Simulation summary

A-type La₂O₃, N–vacancy defect pair (N_O–v_La), charge +1, spin 1/2, on the O site with 4 La at a mean 2.39 Å, about C1 symmetry, nucleus: La with 7 O at 2.35 to 2.61 Å and 1 N at 2.96 Å, 2.96 Å from the atom with the most spin | PBEsol on HSE06 geometries (remark: the isotropic part lacks core polarization) | ¹³⁹La Fermi contact hyperfine coupling: 32.3 MHz | axial component T of the ¹³⁹La A-tensor (A∥ = a_iso + 2T): 2.09 MHz